According to PBEsol, GaN7Sc4Y2 (R3m) (lattice parameters set to Y2Sc4InN7 values) (remark: doubtful: the gap is so narrow that the bands may be inverted) has an electron effective mass of 0.27 electron masses. According to PBEsol, GeHf2O8Zr (Amm2) has an electron effective mass of 0.73 electron masses. At the PBE+D3(BJ) level, Se3TeW2 (P-3m1) (ordered, space group P-3m1, 24% unlike pairs) shows an electron effective mass of 0.49 electron masses. According to mBJ, PbZnO2 (P4mm) (+1.2% uniaxial strain along [110]) has an electron effective mass of 0.74 electron masses. At the rev-vdW-DF2 level, GeS4Sn (P-3m1) ([11-20]–[0001] shear strain: +1.12%) (remark: doubtful) shows an electron effective mass of 0.39 electron masses. At the PBEsol level, CaHfO6SrTi (F-43m) (lattice parameters set to SrCaHfZrO6 values) shows an electron effective mass of 0.67 electron masses. Experimentally, SiC (F-43m) has an electron mass of 0.31 m_e (zincblende). According to PBEsol, 3C-SiC (F-43m) (remark: doubtful: the result may have an error that comes from the set-up or the analysis) has an electron effective mass of 0.29 electron masses. At the LDA level, Lu2Si3O9 (P63/mcm) shows an electron effective mass of 0.48 electron masses. At the PBEsol level, AgBr2K (P-3m1) shows an electron effective mass of 0.29 electron masses. At the PBEsol level, Ca3Mn2O8 (R-3m) (remark: doubtful) shows an electron effective mass of 1.51 electron masses. At the SCAN level, AlGaInS6Sc (R3) shows an electron effective mass of 0.55 electron masses. At the PBE level, Al6P2As3Sb (Cm) (on the lattice of Ga6P2As3Sb) shows an electron effective mass of 0.33 electron masses. At the r2SCAN level, Al3GaSb4 (Cc) (remark: doubtful) shows an electron effective mass of 0.11 electron masses. According to PBE, Al4Cu3LiO8 (C2) ((010)-plane biaxial strain: -1.5%) has an electron effective mass of 0.65 electron masses. According to LAK, Al3AsGa3P5 (Pmm2) has an electron effective mass of 0.36 electron masses. According to PBEsol, CSn (P6_3mc) has an electron effective mass of 0.08 electron masses. At the PBE level, Cd5SSe4 (R3m) shows an electron effective mass of 0.07 electron masses. According to PBE, CdO4Zn3 (Amm2) (remark: doubtful: the gap is so narrow that the bands may be inverted) has an electron effective mass of 0.06 electron masses. At the PBE level, Al3InN4 (Pm) ((001)-plane biaxial strain: +1.5%) shows an electron effective mass of 0.23 electron masses. Experiment gives GaP (F-43m) an electron mass of 0.25 m_e (n-type, cyclotron mass, B along [100], pulsed-field cyclotron resonance). According to PW91, zinc-blende GaP (F-43m) (+2% uniaxial strain along [110], other dimensions held) (remark: doubtful) has an electron effective mass of 0.19 electron masses. At the LDA level, NbO4Y (P2_1/c) (remark: doubtful) shows an electron effective mass of 0.62 electron masses. According to SCAN, Hf2TiO6 (P-3m1) has an electron effective mass of 2.15 electron masses. At the LDA level, Cs2FeGaS4 (C2) (+3% biaxial strain in the (001) plane) shows an electron effective mass of 3.33 electron masses. At the WC level, BrI2Na3 (P-3m1) shows an electron effective mass of 0.29 electron masses. At the r2SCAN level, AsFMo (R3m) (+0.75% [1-100] uniaxial strain) (remark: doubtful) shows an electron effective mass of 0.89 electron masses. According to r2SCAN, a sheet of Sc2Se2Te (+2.4% biaxial strain in its plane) has an electron effective mass of 1.05 electron masses. According to PBE, layered LiNbO2 (-2.4% [0001] uniaxial strain) has an electron effective mass of 1.62 electron masses. At the PBE level, Zn4InScO7 (P63/mmc) (+3% biaxial strain in the (0001) plane) shows an electron effective mass of 0.19 electron masses. According to r2SCAN, AlN (-4.5% [11-20] uniaxial strain) has an electron effective mass of 0.31 electron masses. According to RPBE+U, BiNa3O4 (I-42m) has an electron effective mass of 0.57 electron masses. According to r²SCAN+rVV10, MgS2Sn (P4/nmm) (P = 6 GPa) has an electron effective mass of 0.42 electron masses. According to r²SCAN+D3(BJ), W4S5Se3 (Pm) (+2% biaxial strain in the (001) plane) has an electron effective mass of 0.43 electron masses.